Computed values

Fe_Ga + H near the interface of amorphous Al₂O₃ on amorphous InGaZnO₄, 2.3 Å into the amorphous InGaZnO4 from interface 1 by DFT-r2SCAN (remark: one site in one model; includes a wider rearrangement of the stack; not checked against measurements) => EB, positive when bound, relative to interstitial H 4.7 Å deep in amorphous InGaZnO₄, EF = E_VBM of amorphous InGaZnO₄ -0.13 eV, EB, positive when bound, relative to interstitial H 4.7 Å deep in amorphous InGaZnO₄, EF at the centre of the amorphous InGaZnO₄ gap 0.03 eV, binding energy of H relative to interstitial H at 4.7 Å into the amorphous InGaZnO₄, positive for bound, EF at the a-InGaZnO₄ CBM 0.26 eV